According to r2SCAN on HSE06 geometries, the Oᵢ–Zr_La complex in hexagonal lanthanum sesquioxide (charge +2, spin 1/2, about C1 symmetry, nucleus: O with 1 O at 1.33 Å, 1 Zr at 2.33 Å and 3 La at 2.57 to 2.97 Å, part of the defect and with the most spin) (remark: in a test radical the isotropic part was over 25% off the all-electron value) has an isotropic ¹⁷O hyperfine coupling a of -64.8 MHz and an axial ¹⁷O hyperfine coupling b (A∥ = a + 2b) of -78.0 MHz.
At the HSE06 level, Os on In's site in bixbyite In2O3 (space group Ia-3) (charge +2, spin 3/2, on the In site with 6 O at a mean 2.18 Å, about S6 symmetry, nucleus: O with 1 Os at 1.97 Å and 3 In at 2.24 to 2.33 Å, 1.97 Å from the atom with the most spin, mean of 6 alike) shows an isotropic ¹⁷O hyperfine coupling a of -2.35 MHz, an axial ¹⁷O hyperfine coupling b (A∥ = a + 2b) of 3.16 MHz, a quadrupole coupling eQVzz/h of ¹⁷O of -3.63 MHz, a field-gradient asymmetry η of 0.38, a net spin on the atom (in its Voronoi cell) of 0.107 electrons and a net s spin on the atom (in its PAW sphere) of 0.001 electrons.